Calculated properties

Crystal, Space group, System, Functional, Remark, Result, expt.
KNaSb2O4, C2, -, DFT (PBEsol), -, volume 18 Å³ per atom, -
Ca2PdPtH8, C2/m, -, PET-OMAD-S (machine-learned potential), doubtful: it relaxed to a cell whose proportions differ from the given one's by over 8%, volume 10 Å³ per atom, -
TaV4Mo3, P4/mmm, -, PET-OMat-S (machine-learned potential), -, bulk modulus B 207 GPa, -
KTl2InBr4, P2/m, -, r2SCAN meta-GGA, -, calculated density 4.975 g/cc; average nearest-neighbour interatomic distance 3.310 Å; a-axis length 8.146 Å; cell parameter along the b axis 4.697 Å; unit cell dimension c 8.158 Å; conventional unit cell angle β 109.4 degrees, -
SrBe2N2, I4/mcm, -, HSE06 hybrid DFT, -, calculated bandgap 3.0 eV, -
MgCd5Te6, R3, -, HSE06 hybrid DFT, -, calculated direct band gap 1.821 eV, -
NaCsSeO4, I-4, -, r2SCAN meta-GGA, doubtful, hole eff. mass (directional harmonic avg.) 6.405 m₀, -
RuGa2, Fddd, "biaxial ε∥ = -1%, (100) plane", r2SCAN meta-GGA, -, volume 14 Å³ per atom, -
VIr3, Pm-3m, "+3% uniaxial strain along [001], other dimensions held", HSE06 hybrid DFT, -, calculated bandgap 0.0 eV, -
Heusler MnPd2In, -, pressure: 2.5 GPa, DFT (PBEsol), -, calculated bandgap 0.0 eV, -
Mg3La, P6_3/mmc, -, HSE06 hybrid DFT, -, calculated bandgap 0.0 eV, "Mg3La (Fm-3m): band gap 0 eV (a metal, no gap)"
MoRu2Ni2, I4mm, -, DFT (PBEsol), -, elastic modulus C33 363.1 GPa; elastic modulus C44 181.9 GPa; Hill-averaged Poisson ratio 0.310; aggregate compressional wave velocity VP 6.354 km s⁻¹; S-wave velocity of the polycrystalline material 3.331 km s⁻¹; Debye temperature from elastic constants 476.9 K, -
Ti3W, Pm-3n, -, r2SCAN+SOC, -, density of states N(E) averaged over approximately EF ± 0.2 eV 1.951 states/eV per atom, -
Pd3S2, R32, -, TM, -, density of states N(E) averaged over approximately EF ± 0.2 eV 0.362 states/eV per atom, -
D022 VAl3, I4/mmm, "biaxial ε∥ = -0.5%, (110) plane", r2SCAN meta-GGA, -, εzz (z normal to the (110) plane) 0.121 %, -
In4BP5, R3m, -, r2SCAN meta-GGA, without LO-TO splitting, maximum zone-center phonon frequency (no LO-TO splitting) 711 cm⁻¹, -
Cd3SnTe4, I-42m, -, DFT (PBEsol), -, conduction-band effective mass 0.24 m₀, -
Cu2Al2SO3, Cm, -, HSE06 hybrid DFT, -, calculated bandgap 1.2 eV, -
TiNbV4, F-43m, -, MACE-MPA-0 (machine-learned potential), -, bulk modulus B 152 GPa, -
MgSbAs, I2_12_12_1, -, rMS-RPBEl, -, formation enthalpy -0.3 eV per atom, -
Cs3AgF4, Immm, -, vdW-DF3-opt2, -, volume 24 Å³ per atom, -
Rh4As4Se3S, R3, -, PET-OMAD-S+D3(BJ) (machine-learned potential), -, volume 16 Å³ per atom, -
HfVTi2N4, Cmmm, -, DFT (PBEsol), -, frequency of the lowest Γ-point optical mode (negative values denote imaginary frequencies) 97.93 cm⁻¹, -
Pd2AgZn, P4/mmm, -, DFT (PBEsol), -, density of states N(E) averaged over approximately EF ± 0.2 eV 0.243 states/eV per atom; Drude plasma energy ħω_p averaged over directions 6.502 eV; free-carrier plasma energy in the ab plane 6.421 eV; intraband plasma energy for polarisation parallel to the c axis 6.661 eV; mean ρ0 × λ over crystal directions 11.68 10⁻¹⁶ Ω m²; (ρλ)_ab 12.18 10⁻¹⁶ Ω m², -